Task: estimate the r2SCAN ΔSCF on r2SCAN+rVV10 geometries result for a C atom (in a molecule with no bond to the surface; bonded to 3 C) of intact adsorbed benzaldehyde on α-cristobalite SiO2(101) with 4.9 single silanols per nm² (coverage 0.61 per nm²) (remark: its lab check passed, but had no case like this).
Answer: core-level C 1s binding energy (from the vacuum level of the adsorbate-free surface, calibrated to one measured line) 290.83 eV